At the PBEsol level, Mg₂AsI (R3m, rhombohedral) shows a mean atomic volume of 31.2 Å³/atom.
According to HSE06, BiF₅ (I4/m, tetragonal) has a calculated band-gap energy of 3.94 eV.